Calculated properties

With DFT-r2SCAN, we obtain for PdB₁₁Si₄ (P1, no. 1) (intermediate defect pair) a shortest distance between the two Pd atoms of 2.735 Å.
With DFT-r2SCAN, we obtain for In₇PdSb₈ (P-4m2, no. 115) (two widely spaced dopants) a shortest distance between the two Pd atoms of 6.418 Å.
With DFT-PBEsol, we obtain for Co7PdMn4Ga4 (Immm) (close pair) a shortest distance between the two Pd atoms of 2.853 Å.
With DFT-r2SCAN, we obtain for La₆Sc₃Pd₂Ir₁₀Sb₉ (P2, no. 3) (two widely spaced dopants) a shortest distance between the two Pd atoms of 6.419 Å.